Computed values

adsorbed W(CO)<sub>6</sub> on bare Ni(111), coverage 1.20 per nm², reacted: split into WC4O4 (on Ni) and 2 × CO (on Ni), 2 W-C bonds opened and 2 W-O bonds formed by r2SCAN+rVV10 (remark: this method missed its lab check; other products may be lower) → energy change on reactive adsorption of the gas-phase molecule (negative if exothermic) -3.13 eV
fluorinated α-Al<sub>2</sub>O<sub>3</sub>(0001) (5.1 nm⁻² terminal F, 5.1 nm⁻² bridging F) with adsorbed SiH<sub>2</sub>Cl<sub>2</sub>, coverage 0.73 per nm², reacted: split into SiH2Cl (on F) and Cl (on Al), 1 Si-Cl bond opened by HSE06-D3//r2SCAN+rVV10 (remark: not checked against measurements; other products may be lower) → energy change on reactive adsorption of the gas-phase molecule (negative if exothermic) -0.99 eV